1. aqueous half-reaction [Ru(C3H4N2)(H2O)5]³⁺ + e⁻ ⇌ [Ru(C3H4N2)(H2O)5]²⁺, ligand, in any protonation state: imidazole: ωB97M-V/C-PCM//B3LYP-D4 with no outer waters and a literature proton hydration energy (remark: the same calculation in ωB97M-V/SMD missed its lab check) standard-state reduction potential referenced to SHE 1.50 V
2. the aqueous half-reaction [VO2Cl(OH)]⁻ + H2O + e⁻ ⇌ [VOCl(OH)3]²⁻: PBE0-D3(BJ)/SMD//B3LYP-D4 with 12 explicit outer waters (remark: the method's mean absolute error on like measurements is 0.19 V) standard-state reduction potential referenced to SHE 0.10 V
3. half-cell reaction [VOF2(H2O)3]⁺ + H⁺ + e⁻ → [VF2(OH)(H2O)3]⁺ in water: ωB97M-V/C-PCM//B3LYP-D4 with no outer waters (remark: the same calculation in ωB97M-V/SMD missed its lab check) standard-state reduction potential referenced to SHE 1.25 V
4. aqueous half-reaction [MoOF4(H2O)]⁻ + H⁺ + e⁻ ⇌ [MoF4(OH)(H2O)]⁻: ωB97M-V/SMD//B3LYP-D4 with 12 explicit outer waters (remark: the method's mean absolute error on like measurements is 0.19 V) standard-state reduction potential referenced to SHE -0.21 V
5. aqueous half-reaction [MoOF4(HF)] + e⁻ ⇌ [MoF5(OH)]⁻: LC-ωPBE-D3(BJ)/SMD//B3LYP-D4 with no outer waters and a literature proton hydration energy (remark: the same calculation in ωB97M-V/SMD missed its lab check; the method's mean absolute error on like measurements is 0.44 V) standard-state reduction potential referenced to SHE 1.01 V
6. aqueous half-reaction [V(OH)(H2O)5]²⁺ + e⁻ ⇌ [V(OH)(H2O)5]⁺: ωB97M-V/SMD//B3LYP-D4 with 12 explicit outer waters (remark: the method's mean absolute error on like measurements is 0.19 V) standard-state reduction potential referenced to SHE -0.47 V
7. the aqueous half-reaction [Fe(OH)2(H2O)4]⁺ + H⁺ + e⁻ ⇌ [Fe(OH)(H2O)5]⁺: PBE0-D3(BJ)/SMD//B3LYP-D4 with no outer waters (remark: the same calculation in ωB97M-V/SMD missed its lab check; the method's mean absolute error on like measurements is 0.38 V) standard-state reduction potential referenced to SHE 0.88 V
8. the aqueous half-reaction [MoOCl2(OH)2(H2O)]⁻ + e⁻ ⇌ [MoCl2(OH)4]²⁻: r2SCAN-D4/SMD//B3LYP-D4 with no outer waters and a literature proton hydration energy (remark: the same calculation in ωB97M-V/SMD missed its lab check; the method's mean absolute error on like measurements is 0.26 V) standard-state reduction potential referenced to SHE -1.12 V
9. aqueous half-reaction [MoF5(OH)]⁻ + H⁺ + e⁻ ⇌ [MoF5(H2O)]⁻: LC-ωPBE-D3(BJ)/SMD//B3LYP-D4 with no outer waters (remark: the same calculation in ωB97M-V/SMD missed its lab check; the method's mean absolute error on like measurements is 0.44 V) standard-state reduction potential referenced to SHE 0.68 V
10. aqueous [FeCl2(H2O)4]⁺/[FeCl2(H2O)4] redox couple: ωB97M-V/SMD//B3LYP-D4 with 12 explicit outer waters (remark: the method's mean absolute error on like measurements is 0.19 V) standard-state reduction potential referenced to SHE 1.14 V
11. electrode reaction [Ge(OH)3(H2O)2]⁺ + 2 e⁻ = [Ge(OH)3]⁻ + 2 H2O in water: r2SCAN-D4/SMD//B3LYP-D4 with no outer waters and a literature proton hydration energy (remark: the same calculation in ωB97M-V/SMD missed its lab check; the method's mean absolute error on like measurements is 0.26 V) standard-state reduction potential referenced to SHE -0.29 V
12. aqueous half-reaction [Cu(C4H5NO4)(H2O)3] + e⁻ ⇌ [Cu(C4H5NO4)(H2O)]⁻ + 2 H2O, ligand, in any protonation state: iminodiacetate: LC-ωPBE-D3(BJ)/SMD//B3LYP-D4 with no outer waters and a literature proton hydration energy (remark: the same calculation in ωB97M-V/SMD missed its lab check; the method's mean absolute error on like measurements is 0.44 V) standard-state reduction potential referenced to SHE -0.19 V
13. the aqueous half-reaction [Fe(C2H7NO)(H2O)5]³⁺ + e⁻ ⇌ [Fe(C2H7NO)(H2O)4]²⁺ + H2O, ligand, in any protonation state: ethanolamine: ωB97M-V/C-PCM//B3LYP-D4 with no outer waters and a literature proton hydration energy (remark: the same calculation in ωB97M-V/SMD missed its lab check) standard-state reduction potential referenced to SHE 1.93 V
14. aqueous half-reaction [CrO2F2(OH)]⁻ + H2O + 3 H⁺ + 3 e⁻ ⇌ [CrF2(OH)2(H2O)2]⁻: r2SCAN-D4/SMD//B3LYP-D4 with no outer waters (remark: the same calculation in ωB97M-V/SMD missed its lab check; the method's mean absolute error on like measurements is 0.26 V) standard-state reduction potential referenced to SHE 0.88 V
15. aqueous half-reaction [MoO2F(OH)(H2O)2] + e⁻ ⇌ [MoOF(OH)3]⁻ + H2O: ωB97M-V/SMD//B3LYP-D4 with 12 explicit outer waters (remark: the method's mean absolute error on like measurements is 0.19 V) standard-state reduction potential referenced to SHE -0.04 V
16. aqueous half-reaction [Te(OH)6] + 2 H⁺ + 2 e⁻ ⇌ [TeO(OH)2(H2O)] + 2 H2O: r2SCAN-D4/SMD//B3LYP-D4 with no outer waters (remark: the same calculation in ωB97M-V/SMD missed its lab check; the method's mean absolute error on like measurements is 0.26 V) standard-state reduction potential referenced to SHE 0.85 V
17. aqueous half-reaction [Cu(C5H5N)(H2O)4]²⁺ + e⁻ ⇌ [Cu(C5H5N)(H2O)2]⁺ + 2 H2O, ligand, in any protonation state: pyridine: ωB97M-V/SMD//B3LYP-D4 with 12 explicit outer waters (remark: the method's mean absolute error on like measurements is 0.19 V) standard-state reduction potential referenced to SHE 0.15 V
18. aqueous half-reaction [Fe(OH)3(H2O)3] + e⁻ ⇌ [Fe(OH)3(H2O)]⁻ + 2 H2O: PBE0-D3(BJ)/SMD//B3LYP-D4 with 12 explicit outer waters (remark: the method's mean absolute error on like measurements is 0.19 V) standard-state reduction potential referenced to SHE 0.02 V
19. aqueous half-reaction [RuF2(H2O)4]²⁺ + e⁻ ⇌ [RuF2(H2O)4]⁺: LC-ωPBE-D3(BJ)/SMD//B3LYP-D4 with no outer waters and a literature proton hydration energy (remark: the same calculation in ωB97M-V/SMD missed its lab check; the method's mean absolute error on like measurements is 0.44 V) standard-state reduction potential referenced to SHE 1.70 V
20. aqueous half-reaction [IrCl5(H2O)]⁻ + e⁻ ⇌ [IrCl5(H2O)]²⁻: ωB97M-V/SMD//B3LYP-D4 with 12 explicit outer waters (remark: the method's mean absolute error on like measurements is 0.19 V) standard-state reduction potential referenced to SHE 1.40 V
21. aqueous half-reaction [RuF2(OH)2(H2O)2] + e⁻ ⇌ [RuF2(OH)2(H2O)2]⁻: r2SCAN-D4/SMD//B3LYP-D4 with 12 explicit outer waters (remark: the method's mean absolute error on like measurements is 0.30 V) standard-state reduction potential referenced to SHE 0.01 V
22. aqueous half-reaction [CeCl2(H2O)6]²⁺ + H2O + e⁻ ⇌ [CeCl2(H2O)7]⁺: ωB97M-V/SMD//B3LYP-D4 with no outer waters and a literature proton hydration energy (remark: this method missed its lab check; the method's mean absolute error on like measurements is 0.49 V) standard-state reduction potential referenced to SHE 2.33 V
23. aqueous half-reaction [Cu(NO2)(H2O)5]⁺ + e⁻ ⇌ [Cu(NO2)(H2O)3] + 2 H2O, ligand, in any protonation state: nitrite: r2SCAN-D4/SMD//B3LYP-D4 with 12 explicit outer waters (remark: the method's mean absolute error on like measurements is 0.30 V) standard-state reduction potential referenced to SHE 0.11 V
24. the aqueous half-reaction [Co(OH)2(H2O)4]⁺ + e⁻ ⇌ [Co(OH)2(H2O)4]: r2SCAN-D4/SMD//B3LYP-D4 with no outer waters and a literature proton hydration energy (remark: the same calculation in ωB97M-V/SMD missed its lab check; the method's mean absolute error on like measurements is 0.26 V) standard-state reduction potential referenced to SHE 0.40 V